DFT results

| compound | case | method | remark | ΔE_diss(0 K) [eV] |
|---|---|---|---|---|
| Br⁻ formation from gas-phase MoO2Br⁻ by neutral loss of MoO2 | - | ωB97M-V//ωB97X-D3(BJ) | not checked against measurements; a ground state's spin is unsure | 3.25 |
| Cl loss from Se(SiH3)Cl⁺ to give Se(SiH3)⁺ in the gas phase | - | ωB97M-V//ωB97X-D3(BJ) | not checked against measurements | 2.69 |
| gas-phase dissociation SnH2(NMe3)⁺ → SnH2 + NMe3⁺ | - | ωB97M-V//ωB97X-D3(BJ) | not checked against measurements | 1.76 |
| SiF2I2⁻(g) → SiF2I⁻(g) + I(g) | - | ωB97M-V//ωB97X-D3(BJ) | not checked against measurements | 1.50 |
| the gas-phase dissociation AsH2(OMe)⁻ → AsH(OMe) + H⁻ | - | ωB97M-V//ωB97X-D3(BJ) | not checked against measurements; the ion is at best metastable | 1.78 |
| gas-phase dissociation 4-CF3C6H4NH2⁺ → C7H6F2N⁺ (SMILES Nc1ccc([C](F)F)cc1) + F | parent molecule: 4-(trifluoromethyl)aniline | ωB97M-V//ωB97X-D3(BJ) | not checked against measurements | 3.05 |
| gas-phase dissociation Co(allyl)(CO)3⁻ (rearranged) → Co(allyl)(CO)2⁻ + CO | - | ωB97M-V//ωB97X-D3(BJ) | not checked against measurements; the double hybrid and the other functionals disagree | 0.72 |
| the gas-phase dissociation NbF5(CO)⁻ → NbF4(CO)⁻ + F | - | ωB97M-V//ωB97X-D3(BJ) | not checked against measurements | 5.21 |
| gas-phase dissociation Fe(allyl)2⁻ → Fe(allyl) + allyl⁻ | - | ωB97M-V//ωB97X-D3(BJ) | not checked against measurements; a ground state's spin is unsure | 3.13 |
| gas-phase dissociation Zr(iPr)(OMe)3⁺ → Zr(iPr)(OMe)2 + OCH3⁺ (rearranged) | - | ωB97M-V//ωB97X-D3(BJ) | not checked against measurements | 5.10 |
| gas-phase dissociation SiMe2(OEt)2⁺ → SiMe2(OEt)⁺ + OEt | - | ωB97M-V//ωB97X-D3(BJ) | not checked against measurements; a structure keeps a stray imaginary mode | 1.80 |
| the gas-phase dissociation CF3CH2CHF2⁺ → CHF2CHCF3 + H⁺ | parent molecule: 1,1,1,3,3-pentafluoropropane | ωB97M-V//ωB97X-D3(BJ) | not checked against measurements; the ion is at best metastable | 5.92 |
| Cl⁻ formation from gas-phase TeO2Cl⁻ by neutral loss of TeO2 | - | ωB97M-V//ωB97X-D3(BJ) | not checked against measurements | 2.14 |
| AsHI⁻(g) → AsI⁻(g) + H(g) | - | ωB97M-V//ωB97X-D3(BJ) | not checked against measurements | 2.95 |
| gas-phase dissociation NHtBu⁻ → tBu⁻ + NH | parent molecule: tert-butylaminyl radical | ωB97M-V//ωB97X-D3(BJ) | not checked against measurements | 4.17 |
| the gas-phase dissociation Ge(dmamp)2⁺ → Ge(dmamp)⁺ + dmamp | dmamp: 1-dimethylamino-2-methyl-2-propoxo | ωB97M-V//ωB97X-D3(BJ) | not checked against measurements | 2.92 |